Calculated properties

Formula  Symmetry  Case  Method  Remark  Highest Γ-point phonon frequency [cm-1]
Rb2PdF5 (rubidium palladium fluoride)  P4/mmm, tetragonal  at 5 GPa  PET-MAD-S 1.6 (machine-learned potential)  without LO-TO splitting  574
PbZnS2  Pmn21  at 1 GPa  GGA-PBEsol  without LO-TO splitting  350